Within DFT-PBEsol, MgSrGe in F-43m (fixed CaMgGe cell) is found to have a calculated direct band gap of 0.811 eV.
Within DFT-PBE, an atomically thin sheet of TiZrHfSe6 (remark: doubtful: the gap is so narrow that the bands may be crossed or inverted) is found to have a calculated direct band gap of 0.140 eV.